Calculated properties

DFT-LDA run on monoclinic V2MnBr6 (C2/m, No. 12) (remark: not the ground state) finished: calculated band gap Eg = 0.00 eV
r²SCAN run on YAlSi2 (P-3m1), (10-11) surface, 16.9 Å film finished: calculated band gap Eg = 0.00 eV
GGA-PBEsol run on (100) tetragonal Sr4PbS5 surface (I4/mmm, No. 139), 4.2 Å film finished: calculated band gap Eg = 2.29 eV
HSE run on (010) monoclinic CuVO3 surface (Cm, No. 8), 9.4 Å film finished: calculated band gap Eg = 0.65 eV
HSEsol run on rhombohedral InAl3P3Sb (R3m, No. 160) finished: calculated band gap Eg = 1.04 eV
HSE run on trigonal BaAlP2O8 (P-3m1, No. 164) finished: calculated band gap Eg = 0.00 eV
GGA-PBEsol run on (100) monoclinic Ta2NbW2Mo4 surface (C2/m, No. 12), 19.3 Å film finished: calculated band gap Eg = 0.00 eV
DFT-LDA run on (100) tetragonal V7Sn surface (I4/mmm, No. 139), 4.3 Å film finished: calculated band gap Eg = 0.00 eV
HSE run on (100) tetragonal Be2SnSiP4 surface (I-4, No. 82), 7.8 Å film finished: calculated band gap Eg = 0.00 eV
GGA-PBEsol run on orthorhombic BaAuIn3 (Fmm2, No. 42) finished: calculated band gap Eg = 0.00 eV
r²SCAN run on HfZrGe2 (Pmc21), (010) surface, 5.3 Å film finished: calculated band gap Eg = 0.00 eV
HSE06+D3(BJ) run on monoclinic As3S2 (C2/m, No. 12) finished: calculated band gap Eg = 0.00 eV